Fe6Co6PtNi [P4mm], +1% biaxial strain in the (100) plane
functional: r²SCAN
density of states within about 0.4 eV of the Fermi level: 0.547 states/eV per atom
spin polarisation near the Fermi level: -51.47 %
largest spin moment on one atom: 3.130 μB